Within transition-state theory on r2SCAN+rVV10, the reaction O-H* + MoOCl4 → O-MoOCl3* + HCl at a full inhibitor layer of (dimethylamino)trimethylsilane (bound by SiMe3(NMe2) + H* → SiC3H9* + C2H7N; 2.7 per nm²), less one molecule per cell, on OH-terminated amorphous Al2O3 (7.2 OH nm⁻²) (10 Pa gas pressure, 1.11 nm² cell) (remark: not checked against measurements; one patch of a glass that a learned potential made; the slab has a lower form; with estimated vibrations) is found to have a lg(r_net / s⁻¹) per site, competing pathways excluded, T = 250 °C of 4.2, a lg(r_net / s⁻¹) per site, competing pathways excluded, T = 400 °C of 4.0 and a lg(r_net / s⁻¹) per site, competing pathways excluded, T = 550 °C of 3.7.

Within transition-state theory on rev-vdW-DF2//r2SCAN+rVV10, the reaction O-H* + Hf(NMe2)4 → O-Hf(NMe2)3* + HNMe2 (Hf(NMe2)4 = tetrakis(dimethylamido)hafnium) at a full inhibitor layer of bis(dimethylamino)dimethylsilane (bound by SiMe2(NMe2)2 + H* → SiC4H12N* + C2H7N; 2.0 per nm²), less one molecule per cell, on (0001) surface of β-Si3N4 with 6.0 OH and 6.0 NH groups per square nanometre (10 Pa gas pressure, 1.50 nm² cell) (remark: not checked against measurements; an unconfirmed saddle; the separated products may be too high; the slab has a lower form; with estimated vibrations) is found to have a lg(r_net / s⁻¹) per site, competing pathways excluded, T = 150 °C of 4.1, a lg(r_net / s⁻¹) per site, competing pathways excluded, T = 250 °C of 4.1 and a lg(r_net / s⁻¹) per site, competing pathways excluded, T = 350 °C of 3.6.

The reaction [C5H14NSi]* + Ru(EtCp)2 → EtCp* + [C5H14NSi]Ru(EtCp)* (Ru(EtCp)2 = bis(ethylcyclopentadienyl)ruthenium) at a full inhibitor layer of (dimethylamino)trimethylsilane (bound by SiMe3(NMe2) → SiC5H14N* + ½ H2; 2.0 per nm²) on bare W(110) slab (10 Pa gas pressure, 1.48 nm² cell) was studied in transition-state theory on rev-vdW-DF2//r2SCAN+rVV10 (remark: not checked against measurements; from a constrained structure, not a true saddle; the final products' energy is unknown; with estimated vibrations), where its lg(r_net / s⁻¹) per site, competing pathways excluded, T = 150 °C equals -55.9, its lg(r_net / s⁻¹) per site, competing pathways excluded, T = 250 °C equals -45.6 and its lg(r_net / s⁻¹) per site, competing pathways excluded, T = 350 °C equals -38.5.

The reaction Cl* + Si2H6 → SiH3* + SiH3Cl on Si(100)-(2×1):Cl with one Cl per dimer atom (10 Pa gas pressure, 1.18 nm² cell) was studied in transition-state theory on ωB97M-V//r2SCAN+rVV10 (remark: r2SCAN+rVV10 missed its lab check on sticking probabilities; a higher saddle may lie on the way; a lower, reacted state exists; the saddle covers only part of the step; with estimated vibrations), where its lg(r_net / s⁻¹) per site, competing pathways excluded, T = 150 °C equals -25.2, its lg(r_net / s⁻¹) per site, competing pathways excluded, T = 250 °C equals -20.3, its lg(r_net / s⁻¹) per site, competing pathways excluded, T = 350 °C equals -16.9 and its lg(r_net / s⁻¹) per site, competing pathways excluded, T = 450 °C equals -14.5.